Simulation summary

Calculations on a gain peak (mostly the antisymmetric deformation of CH3 bonded to Si) in the infrared difference spectrum (after less before, reacting groups only, field normal to the surface, 20 cm-1 line width) of the step SiMe3(NMe2) → SiMe3* + NMe2* on bare Ge(100), with buckled dimers (p(2×2)) (1.3 nm² cell) with r2SCAN+rVV10 (remark: the product may have lower forms) yield a harmonic frequency ω of 1443 cm^-1. Calculations on the band of the scissor of NH2 bonded to Si (mixed with the scissor of NH2 bonded to Hf and Si; one mode per cell) at the reacting site after the step N-H* + N-HfCl3* → (N)2HfCl2* + HCl (earlier: HfCl4 binds at N-H and loses Cl as HCl) on β-Si3N4(0001) with 6.0 NH2 and 6.0 NH per nm² (1.5 nm² cell) with DFT-PBEsol (remark: such values missed their lab check in r2SCAN+rVV10; another conformer than in r2SCAN+rVV10; the product may have lower forms) yield a harmonic frequency ω of 1443 cm^-1. Calculations on the band of the antisymmetric Ti-Cl stretch of Cl bonded to Ti (mixed with the bend of OH bonded to Hf and Ti; skeletal bend at Ti bonded to three Cl and two O; the lower in wavenumber of 2 such; one mode per cell) at the reacting site after the step Hf-O-H* + TiCl4 → Hf-O-TiCl3* + HCl (earlier: HfCl4 binds at O-H and loses Cl as HCl, then H2O replaces the grafted group's Cl with OH, releasing HCl (three times)) on α-cristobalite SiO2(101) with 4.9 single silanols per nm² (1.6 nm² cell) with DFT-PBEsol (remark: such values missed their lab check in r2SCAN+rVV10; the product may have lower forms) yield a harmonic frequency ω of 445 cm^-1. Calculations on a pair made of a H interstitial and the Zn vacancy in zincblende zinc telluride (charge -1, C3v symmetry, local vibrational mode: the 2nd highest of 2, a bend or wag of H across its bond to Te, 2-fold degenerate) with PBEsol at r2SCAN's lattice yield a harmonic frequency calculated in the 64-atom host supercell with one k-point of 401 cm^-1. With PBEsol at r2SCAN's lattice, we obtain for a pair made of Sc substituting for Ga and Li substituting for Ga in wurtzite gallium(III) nitride (charge -2, Cs symmetry, local vibrational mode: the 2nd highest of 9, mostly of atoms other than the defect's Li) (remark: may lie within the host's longitudinal optical band) a harmonic frequency ω of 735 cm^-1. With r2SCAN+rVV10, we obtain for the band of the C-H stretch of CH3 bonded to two Ru (the lower in wavenumber of 2 such; one mode per cell) at the reacting site after the step AlMe3 → AlMe2* + Me* on pristine Ru(0001) slab (cell area 1.0 nm²) (remark: such values missed their lab check in r2SCAN+rVV10; the product may have lower forms) a harmonic frequency ω of 2325 cm^-1, an anharmonic frequency (Morse estimate) of 2188 cm^-1 and a harmonic freq. (deuterated, H → D) of 1695 cm^-1. Calculations on the band of the O-H stretch of weakly hydrogen-bonded OH bonded to Al (the lower in wavenumber of 2 such; 6 modes per cell) on AlN(0001) with Al on-top site coverages θ(OH) = 0.75 and θ(H₂O) = 0.25 (cell area 1.0 nm²) with rev-vdW-DF2 (remark: the slab has an unscreened polarization field) yield an intensity-weighted ⟨ν̃_harm⟩ of 3576 cm^-1. Calculations on the band of the C-H stretch of CH3 bonded to N (the higher in wavenumber of 2 such; 2 modes per cell) at the reacting site before the step NMe2* + H* → HNMe2 (earlier: HNMe2 dissociates at a bond to H) on pristine Mo(110) slab (cell area 1.1 nm²) with r2SCAN+rVV10 (remark: such values missed their lab check in r2SCAN+rVV10) yield an intensity-weighted ⟨ν̃_harm⟩ of 2981 cm^-1, an anharmonic frequency (Morse estimate) of 2829 cm^-1 and a harmonic freq. (deuterated, H → D) of 2188 cm^-1.